Calculated properties

Crystal & Symmetry & System & Theory & Remark & Result & observed \\
\hline
Zn5S2SeTe2 & R3m & (11-20) surface, 4.0 Å film & DFT-r2SCAN & - & electron affinity 2.77 eV & - \\
(1 1 1)-oriented CaF2-type UN₂ surface & - & 15.1 Å thick film & DFT-HSE06 & - & calculated band gap 1.54 eV & - \\
TiMo₂Al₈ & Cm, #8 & zirconium replacing titanium, substituted fraction x = 1/5 & r2SCAN+SOC & - & density of states within about 0.4 eV of the Fermi level 0.399 states/eV per atom & - \\
MoRuAl & I4mm, #107 & - & DFT-r2SCAN & - & lattice constant a 2.950 Å; lattice constant c 9.776 Å & - \\
Li₃CuCl₄ & R3m, #160 & neutral vacancy on the copper sublattice, 32 atoms per supercell & AM05 & doubtful: the moment doesn't fit the electron count, so bands are partly filled on this k-mesh & net spin moment of the cell 0.824 μB; largest spin moment on one atom 0.199 μB & - \\
FeCo₂ & P2₁/m, #11 & - & DFT-HSE06 & - & calculated band gap 0.00 eV & - \\
MoCoGe₄ & Pmc2₁, #26 & neutral molybdenum self-interstitial, 24 atoms per supercell & DFT-r2SCAN & - & density of states within about 0.4 eV of the Fermi level 0.378 states/eV per atom & - \\
MnIrPtGa & I4̄m2, #119 & neutral platinum antisite on the gallium site, pure-element reservoirs, 32-atom supercell & r2SCAN+rVV10 & doubtful: it includes the strain energy of another functional's geometry & formation energy 1.15 eV & - \\
cotunnite HfO₂ & - & iron replacing hafnium, substituted fraction x = 1/8 & DFT-r2SCAN & - & lattice constant a 5.542 Å; lattice constant b 3.357 Å; lattice constant c 6.510 Å; mean distance from the doped site to its 9 nearest neighbours 2.378 Å; change in volume per atom 1.882 % & - \\
WRhPt₃Ni & Cmcm, #63 & - & DFT-HSE06 & doubtful: it includes the strain energy of another functional's geometry & formation energy -0.14 eV per atom & - \\
Ti₂Ni₃CuAl₂ & P3m1, #156 & palladium replacing nickel (next to 3 Al, 1 Cu, 3 Ni and 4 Ti), substituted fraction x = 1/12 & HISS & - & density of states within about 0.4 eV of the Fermi level 0.334 states/eV per atom & - \\
Ba4Ta2O9 & P63/m & Zr substituting for Ta, 1 in 4 & DFT-HSE06 & - & calculated widest gap near the Fermi level 3.411 eV; calculated gap between filled and empty levels 2.057 eV; net spin moment of the cell 1 μB; largest spin moment on one atom 0.524 μB & - \\
(1 0 0)-oriented InP surface & P4₂/mnm, #136 & 7.2 Å thick film & DFT-PBEsol & - & electron affinity 4.08 eV & InP (F-43m): electron affinity 4.3 eV ((100) face, cleaned and annealed surface, UV photoemission) \\
LaCo2 & P6/mmm & (11-20) surface, 5.8 Å film & DFT-PBEsol & - & mean distance to the nearest neighbour 2.448 Å; distance between the film's outermost nuclei 4.016 Å; shortest distance between two atoms 2.150 Å & - \\
CsLiTeBr₄Cl₂ & C2, #5 & - & SevenNet-l3i5+D3(BJ) (machine-learned potential) & - & volume 35.5 Å³ per atom & - \\
Rb₂AgCuBr₄Cl₂ & I4/mmm, #139 & sulfur replacing chlorine, substituted fraction x = 1/8 & DFT-PBEsol & doubtful: the moment doesn't fit the electron count, so bands are partly filled on this k-mesh & net spin moment of the cell 1.252 μB; largest spin moment on one atom 0.588 μB & - \\
Hf3Ti2In & - & (010) film, about 13 Å thick ({110} on the underlying tetragonal axes) & DFT-PBEsol & - & density of states within about 0.2 eV of the Fermi level 1.571 states/eV per atom & - \\
Y₂SbTe & R3̄m, #166 & neutral tellurium antisite on the antimony site, 28 atoms per supercell & DFT-r2SCAN & - & mean outward shift of the defect site's first shell of neighbours 0.059 Å; largest shift of a host atom 0.060 Å & - \\
Mg6ZnIn2 & P-62m & neutral In-on-Mg antisite (13-fold site), 27-atom cell, from the pure elements & DFT-PBEsol & - & formation energy 0.25 eV & - \\
BaLaPd₂Ga₂ & - & film with its surfaces parallel to the (112̄0) planes, ~9 Å thick, outermost Ga replaced by Sn & DFT-r2SCAN & - & work function 3.45 eV & - \\
(1 0 0)-oriented Fe₄CoPt₃ surface & I4/mmm, #139 & 7.5 Å thick film & HISS & doubtful: it includes the strain energy of another functional's geometry & surface energy 1.72 J/m² & - \\
AgBO2 & I-42d & - & DFT-r2SCAN & - & calculated widest gap near the Fermi level 1.732 eV; calculated gap between filled and empty levels 1.732 eV & - \\
Zr3Cu5 & P4/mmm & - & DFT-r2SCAN & - & volume 15.8 Å³ per atom & - \\
Mg₃Hf₃Zr & P6₃/m, #176 & neutral vacancy on the hafnium sublattice, pure-element reservoirs, 28-atom supercell & SCAN+rVV10 & doubtful: it includes the strain energy of another functional's geometry & formation energy 1.94 eV & - \\
paramelaconite (Cu₄O₃) & - & chromium replacing copper (2-fold site), substituted fraction x = 1/16 & DFT-r2SCAN & doubtful: differences from other cells or methods may come from unequal k-meshes, smearings or other settings & largest spin moment on one atom 3.282 μB & - \\
(1 0 0)-oriented MgGa₂SiN₄ surface & I4̄2m, #121 & 4.5 Å thick film & N12 & - & calculated band gap 0.00 eV & - \\
(112̄0)-oriented TaFeB₄ surface & P6/mmm, #191 & 7.7 Å thick film & PET-OMat-S (machine-learned potential) & - & surface energy 2.26 J/m² & - \\
PoHgSe2 & C2/m & sheet, 4 layers & revTPSS & - & ionization energy 4.94 eV & - \\
(112̄0)-oriented Mn₂Fe₅Co surface & P6̄m2, #187 & 3.7 Å thick film & MEAM (force field) & - & surface energy 2.15 J/m² & - \\
Fr5HF4 & I4/m & (110) surface, 13.7 Å film & HSE12+SOC & - & calculated band gap 3.27 eV & - \\
Ti₄VO₈ & C2/m, #12 & neutral vacancy on the oxygen sublattice (next to 2 Ti and 1 V), pure-element reservoirs, 26-atom supercell & DFT-PBEsol & - & formation energy 5.27 eV & - \\
La₆CSb₂ & Fm3̄m, #225 & - & DFT-HSE06 & doubtful: it includes the strain energy of another functional's geometry & formation energy -0.64 eV per atom & - \\